First-principles data

compound & symmetry & system & method & electronic contribution to the relative permittivity from HSE06 bands at the independent-particle level \\
\hline
cubic ordered Hg$_{0.25}$Cd$_{0.75}$Te & No. 215 & wavelength: 830 & HSE06 with independent particles & 7.44 \\